radium barium hafnium oxide RaBa<sub>2</sub>HfO<sub>5</sub> [Immm, no. 71] by r2SCAN => formation enthalpy -3.20 eV/atom
selenium monoxide [P3<sub>1</sub>21, no. 152] by r2SCAN+rVV10 => formation enthalpy -0.41 eV/atom
molybdenum cobalt phosphide MoCoP<sub>2</sub> [P6<sub>3</sub>/mmc, no. 194] by r2SCAN => formation enthalpy -0.62 eV/atom
Sr<sub>2</sub>WO<sub>4</sub>S [P4/mbm, no. 127] by r2SCAN => formation enthalpy -2.50 eV/atom
strontium copper chromium fluoride SrCuCrF<sub>6</sub> [P-1, no. 2] by r2SCAN+U => formation enthalpy -2.99 eV/atom
NaLiHgGe [Pnma] by r2SCAN => formation enthalpy -0.27 eV/atom
Zn<sub>2</sub>AuSbO<sub>6</sub> [P2<sub>1</sub>/c, no. 14] by r2SCAN+rVV10 => formation enthalpy -1.26 eV/atom
Ga2AlB3 [P-1] by r2SCAN => formation enthalpy 0.06 eV/atom
gold aluminum phosphide Au<sub>6</sub>AlP<sub>3</sub> [P-1, no. 2] by r2SCAN+rVV10 => formation enthalpy -0.13 eV/atom
VSe<sub>2</sub>O<sub>6</sub> [P4cc, no. 103] by r2SCAN+U+rVV10 => formation enthalpy -1.38 eV/atom
cadmium tin arsenide CdSnAs [R-3m, no. 166] by r2SCAN+rVV10 => formation enthalpy -0.10 eV/atom
europium copper selenide Eu<sub>3</sub>Cu<sub>2</sub>Se<sub>4</sub> [P-1, no. 2] by HSE06 => formation enthalpy -1.49 eV/atom
chromium indium carbide Cr<sub>2</sub>InC [P6<sub>3</sub>/mmc, no. 194] by r2SCAN => formation enthalpy -0.01 eV/atom
bismuth magnesium oxide BiMg<sub>3</sub>O<sub>5</sub> [P1, no. 1] by r2SCAN+rVV10 => formation enthalpy -2.26 eV/atom
lanthanum yttrium rhodium oxide La<sub>2</sub>YRhO<sub>6</sub> [P2<sub>1</sub>/c, no. 14] by r2SCAN => formation enthalpy -3.05 eV/atom
β′-diarsenic tritelluride by r2SCAN+D4 => formation enthalpy 0.01 eV/atom [experiment: As2Te3 (C2/m): formation enthalpy = -38 kJ/mol]
intermetallic Sc<sub>2</sub>Rh [I4/mcm, no. 140] by r2SCAN => formation enthalpy -0.71 eV/atom
rutile chromium(IV) oxide [P4<sub>2</sub>/mnm, no. 136] by r2SCAN+U => formation enthalpy -2.08 eV/atom [experiment: formation enthalpy = -140.9 kcal/mol, or -2.037 eV/atom (298 K)]
copper hafnium oxide Cu<sub>3</sub>HfO<sub>5</sub> [P2<sub>1</sub>/c, no. 14] by r2SCAN => formation enthalpy -1.73 eV/atom
niobium silicide Nb<sub>4</sub>Si [P4/nbm, no. 125] by r2SCAN => formation enthalpy -0.31 eV/atom
CrC3O6 [P-1] by r2SCAN+U+rVV10 => formation enthalpy -1.50 eV/atom
mercury zinc oxide Hg<sub>2</sub>ZnO<sub>3</sub> [Cc, no. 9] by r2SCAN+rVV10 => formation enthalpy -0.79 eV/atom
Co2MnSiO6 [P2/c] by r2SCAN+U => formation enthalpy -1.84 eV/atom
cobalt tin fluoride CoSnF<sub>4</sub> [P-1, no. 2] by r2SCAN+U+rVV10 => formation enthalpy -2.31 eV/atom
YZrO<sub>2</sub>N [Pna2<sub>1</sub>, no. 33] by r2SCAN => formation enthalpy -3.07 eV/atom
Ba2SrGe2 [C2/c] by r2SCAN => formation enthalpy -0.62 eV/atom
intermetallic HfCuAg<sub>2</sub> [Pmmn, no. 59] by r2SCAN => formation enthalpy -0.06 eV/atom
samarium silver uranium oxide SmAgUO<sub>5</sub> [P2<sub>1</sub>/c, no. 14] by r2SCAN => formation enthalpy -2.90 eV/atom
molybdenum mononitride [P2<sub>1</sub>2<sub>1</sub>2, no. 18], no spin by r2SCAN => formation enthalpy -0.44 eV/atom [experiment: MoN (phase not stated): formation enthalpy = -70 kJ/mol, or -0.363 eV/atom]
silver titanium niobium sulfide Ag<sub>2</sub>TiNbS<sub>4</sub> [P6<sub>3</sub>/mmc, no. 194] by r2SCAN+rVV10 => formation enthalpy -0.95 eV/atom
rhenium manganese germanide ReMnGe<sub>2</sub> [Pmc2<sub>1</sub>, no. 26] by r2SCAN => formation enthalpy 0.01 eV/atom
thallium arsenide TlAs [F-43m, no. 216] by r2SCAN+rVV10 => formation enthalpy 0.09 eV/atom